## Ti3S2 (space group R32)
PBE results
Drude plasma energy (mean over directions): 1.501 eV
Drude plasma energy (in the basal plane): 1.551 eV
Drude plasma energy (along c): 1.395 eV
resistivity times mean free path, ρλ (mean over directions): 42.89 10⁻¹⁶ Ω m²
resistivity times mean free path, ρλ (in the basal plane): 41.39 10⁻¹⁶ Ω m²
resistivity times mean free path, ρλ (along c): 46.23 10⁻¹⁶ Ω m²

## Ba2HgGa2O6 (space group R-3m)
PBEsol results
volume: 17.0 Å³/atom

## MgNiZn (space group Imma), pressure: 3 GPa
PW91 results
calculated band gap: 0.00 eV

## Ga6P5As (space group P3m1)
PET-MAD-S 1.6 (machine-learned potential) results
formation energy: -0.50 eV/atom

## ordered Hg3P0.5As0.5 (space group P-6m2), pressure: 0.5 GPa
PBE+D3(BJ) results
change in volume: -0.960 %

## InGa4N5 (space group R3m)
r2SCAN results
calculated band gap: 0.86 eV
experiment: In0.20Ga0.80N (alloy, P63mc): band gap = 2.4 eV (film, 298 K, n-type, corrected for Fermi energy using interpolated electron mass, resonant Raman scattering)

## ordered Sc0.25Al0.75N (space group Pm)
PBE results
calculated band gap: 3.48 eV

## GeSi7C8 (space group P3m1)
SevenNet-0 (machine-learned potential) results
volume: 10.7 Å³/atom